Computed values

Sn_i in the a-Ti0.50Si0.50 layer of a contact to Si (site 1, coordination 1 Ti + 8 Si, sample 1)
functional: HSE06 with spin–orbit coupling
segregation energy relative to the bulk: 0 eV
n-SBH change: -0.002 eV

O2/Rh(111) with 3/8 ML coadsorbed oxygen (distant from the pair)
functional: BEEF-vdW (VASP, free layers: 2, k points: 12, layers: 4)
energy barrier for O2 dissociation: 0.00 eV
O2 dissociative adsorption energy E_ads: -1.96 eV
work function before O2 adsorption: 6.29 eV

hydrogen diffusion (charge q = +1) via the Si⁰–Si²⁺–O pathway at the +1.0% strained SiO2/Si(001) interface (model B, entry 30, d(Si–Si) = 2.37 Å, ∠Si–O–Si = 143°)
functional: HSE06
energy after the jump minus energy before: 0.610 eV

second configuration of the (10-13) grain boundary in ruthenium
functional: LDA (CP2K, unrelaxed, basis: double-ζ polarised, mesh ang: 28, transmission mesh ang: 130)
resistance-area product: 0.511 fΩ m²

substitutional As on Si site 3 (7 Ti and 1 Si neighbors) in the film of the amorphous Ti0.50Si0.50/Si contact (sample 7)
functional: r²SCAN
excess volume introduced by the dopant: 2.60 Å3
energy remaining after the dopant is removed: 0.0012 eV
magnitude of the volume change remaining once the dopant is removed: 0.017 Å3

oxygen on a monolayer of Co on Ir(111) at -4% strain
functional: the mean of r²SCAN and BEEF-vdW
oxygen adsorption energy (θ = 1/4 ML): -2.92 eV
energy to exchange the top two layers with adsorbed oxygen: 0.39 eV per atom

oxygen on a monolayer of Hf on Nb on Hf(0001)
functional: BEEF-vdW (VASP, free layers: 4, k points: 12, layers: 7)
oxygen adsorption energy (θ = 1/4 ML): -6.11 eV

Σ11(113) Ir grain boundary with O segregated to interstitial site 1
functional: HSE06 (our DFT code, on a learned potential's structure, mesh ang: 24)
average segregation energy per defect: -2.31 eV
grain boundary formation energy: -2.35 J/m2

B for Si in plane 2 (site 4, with 4 Si as neighbours) at a contact of amorphous Pt0.50Si0.50 on Si, sample 2
functional: HSE06 with spin–orbit coupling
segregation energy relative to the bulk: -0.4 eV
n-SBH change: 0.229 eV

a-SiO2 model B with B migrating along O-Si(IV)-O around site 1 (Si-O-Si = 117° and 130°)
functional: HSE06 (CP2K, on relaxed structures, arrangements: 3)
energy of formation relative to the atom in the silicon crystal: 3.07 eV

P for Si in the film (site 8, with 7 Ti and 1 Si as neighbours) at a contact of amorphous Ti0.50Si0.50 on Si, sample 1
functional: r²SCAN
excess volume introduced by the dopant: -1.21 Å3
energy remaining after the dopant is removed: 0.00030 eV
magnitude of the volume change remaining once the dopant is removed: 0.14 Å3

Si hopping along O-Si⁴⁺-O in amorphous SiO2, model A (around 30: Si-O-Si 127° and 132°)
functional: HSE06 (CP2K, on a learned potential's structure)
energy after the jump minus energy before: 1.38 eV

wide model 1 of the a-Ti0.50Si0.50/Si interface with Se_Si in plane 5 (site 8, 4 Si in the first shell)
functional: HSE06 (VASP, unrelaxed)
segregation energy relative to the bulk: -0.27 eV
n-SBH change: -0.474 eV

Al for Ge in the film (site 6, with 7 Ti and 2 Si as neighbours) at a contact of amorphous Ti0.62(Si,Ge)0.38 on Si0.5Ge0.5, sample 4
functional: HSE06 with spin–orbit coupling
segregation energy relative to the bulk: -0.26 eV
n-SBH change: -0.03 eV

Rh Σ5(310) GB with Cl substituting for Rh at the expanded site
functional: r²SCAN
grain boundary excess volume: 1.27 Å
resistance-area product: 0.759 fΩ m²

As-doped a-Ti0.50Ge0.50/Ge contact (sample 2, dopant on Ge site 1 in plane 3, with 4 Ge neighbors)
functional: r²SCAN
excess volume introduced by the dopant: 5.12 Å3
energy remaining after the dopant is removed: 0.00074 eV
magnitude of the volume change remaining once the dopant is removed: 0.13 Å3

oxygen on a monolayer of Pd on Cu on Pd(111)
functional: the mean of r²SCAN and BEEF-vdW
oxygen adsorption energy (θ = 1/4 ML): -0.99 eV
ΔE_ads(O, 1/4 → 1/2 ML): -0.46 eV
adsorption energy of oxygen on increasing the coverage from 1/2 to 1 ML: 0.81 eV
work function change at 1/4 ML: 0.47 eV
perpendicular O–substrate stretch at θ = 1/4 ML: 437 cm^-1
energy to exchange the top two layers with adsorbed oxygen: -0.13 eV per atom

chemisorbed O on 1 ML Ru/Pt(111) after dosing 30 L of O2 at 200 K
functional: the mean of r²SCAN and BEEF-vdW
differential adsorption energy of atomic oxygen at the coverage reached: -2.01 eV
average adsorption energy E_ads per oxygen adatom: -2.54 eV

wide sample 9 of the a-Ti0.50(Si,Ge)0.50/Si0.5Ge0.5 contact stack with B in place of Si in the film (site 4, coordination shell of 3 Ti, 1 Ge and 2 Si)
functional: HSE06 with spin–orbit coupling
segregation energy relative to the bulk: -0.44 eV
n-SBH change: 0.048 eV

oxygen on Re_ML/Co/Ru(0001)
functional: RPA (GPAW, free layers: 2, layers: 4, spin orbit: False)
adsorption energy of oxygen on increasing the coverage from 1/2 to 1 ML: -3.33 eV

chemisorbed O on 1 ML Pd/Ru(0001) after dosing 1 L of O2 at 450 K
functional: kinetic Monte Carlo on r²SCAN (VASP)
coverage of adsorbed oxygen: 0.00 ML

O hopping along Si⁰-Si²⁺-O at a Si(001)/SiO2 interface, model A (entry 12: Si-Si 2.33 Å, Si-O-Si 138°)
functional: HSE06 (CP2K, on relaxed structures)
energy of formation relative to the atom in the silicon crystal: -0.44 eV

B-doped a-Ti0.50Si0.50/Si contact (sample 5, dopant on Si site 1 in plane 5, with 4 Si neighbors)
functional: r²SCAN (VASP, relaxed, cells: 2)
segregation energy relative to the bulk: -0.79 eV
n-SBH change: 0.909 eV
excess volume introduced by the dopant: -10.9 Å3

oxygen adsorbed on Ir(111) after dosing 100 L O2 at 300 K
functional: kinetic Monte Carlo on PET-MAD (a learned potential)
coverage of adsorbed oxygen: 0.67 ML

a-Ti0.50(Si,Ge)0.50/Si0.5Ge0.5 interface model 6 with As_Ge in plane 4 (site 3, first shell of 1 Ge and 3 Si)
functional: HSE06 (VASP, unrelaxed)
segregation energy relative to the bulk: -0.48 eV
n-SBH change: -0.760 eV

COF2-loss channel of F3Si–OCF3
functional: B3LYP-D4 (Psi4)
reaction energy: -0.229 eV

S-for-Si substitution in layer 3 of a-Ti0.33(Si,Ge)0.67/Si0.5Ge0.5 interface sample 4 (site 1, NN: 3 Ge + 1 Si)
functional: HSE06 with spin–orbit coupling
segregation energy relative to the bulk: -1.46 eV
n-SBH change: -0.645 eV

arsenic diffusion via Si¹⁺ → Si²⁺ → O at a -1.2%-strained Si(110)–SiO2 interface (model C, entry site 38, Si–Si distance of 2.36 Å, Si–O–Si bond angle of 139°)
functional: HSE06 (VASP, on relaxed structures, force limit: 0.015, spin orbit: False)
energy after the jump minus energy before: 0.580 eV

chemisorbed O on 1 ML Pt/Ir(111) after dosing 10 L of O2 at 450 K
functional: kinetic Monte Carlo on the mean of r²SCAN and BEEF-vdW
coverage of adsorbed oxygen: 0.00 ML

Σ19 grain boundary on the (116) plane of tungsten with boron in interstitial hole 2
functional: r²SCAN (our DFT code, on a learned potential's structure, coarse mesh)
average segregation energy per defect: -3.83 eV
grain boundary formation energy: 0.84 J/m2

a Σ17(530) grain boundary in Mo with O in hole 1
functional: LDA (SIESTA, on a learned potential's structure, single-ζ)
resistance-area product: 0.868 fΩ m²

second form of the Σ11(332) GB in rhodium with an interstitial sulfur impurity in cavity 1 (2-fold simulation cell)
functional: PET-MAD (a learned potential, grain ang: 20, relaxed ang: 14)
average segregation energy per defect: -2.54 eV
grain boundary excess volume: 0.356 Å